{"formula": "orthorhombic ordered PtSe0.5S0.5", "sg": "Fmmm", "xc": "DFT-PBEsol", "remark": "doubtful: the cell and its end members may not have kept one structure", "energy of mixing ΔE_mix (reference states: PtS and PtSe, both in space group P42/mmc) [meV atom⁻¹]": 24.10}